Simulation summary

Formula; Symmetry; Case; Theory; Remark; ΔE_sub [eV]
epsilon-TaN; P6̄2m; Na_Ta center (6-fold site), site fraction 1/18; r²SCAN-L; doubtful: it includes the strain energy of another functional's geometry; 2.52
Ga₂Te₅; I4/m; Ta_Ga center, site fraction 1/8; DFT-PBEsol; -; 2.23
Al₇P₃As₄; P1; Sb_As center (site 4 of 4), site fraction 1/8; TPSS; doubtful: it includes the strain energy of another functional's geometry; 1.03
Al₆C₃N₂; R3̄m; Mn_Al center (next to 1 C and 3 N), site fraction 1/24; DFT (LDA); doubtful: it includes the strain energy of another functional's geometry; 3.09